DFT results

AM05 gives AlB2-type TiB2 in P6/mmm a N(E) within ~0.2 eV of EF of 0.127 states/eV per atom. rVV10 predicts that N₂O in Pnma (external pressure of 4 GPa) has an atomic volume of 11.9 A^3/atom. hybrid DFT (HSE06) predicts that K2Mg2Si2O7 in P-31m (at 3 GPa) has a minimum optical phonon frequency ω_min at the Γ point (imaginary modes negative) of 139.0 cm-1. MACE-MPA-0 (machine-learned potential) predicts that Al₃Ag₂ in P-3m1 (remark: without LO-TO splitting) has an ω_max(Γ) of 264 cm-1. DFT (r2SCAN) predicts that CoPSe in P213 has a formation energy from the elements of -0.45 eV atom⁻¹. RPA@PBEsol predicts that Ni₄CdSc in F-43m (remark: doubtful: it includes the strain energy of another functional's geometry) has a formation energy from the elements of -0.36 eV atom⁻¹. r²SCAN+SOC gives PtCo₄Ti in F-43m (remark: doubtful) a N(E) within ~0.2 eV of EF of 1.140 states/eV per atom, a largest atomic spin magnetic moment of 1.820 Bohr magnetons and a maximum on-site orbital magnetic moment (absolute value) of 0.105 Bohr magnetons. DFT (r2SCAN) predicts that YNaSeTe in I2₁2₁2₁ (biaxial ε∥ = -0.8%, (001) plane) has an E_strained − E_unstrained of 0.522 meV atom⁻¹ and a mean biaxial stress (tension positive) of -0.286 GPa.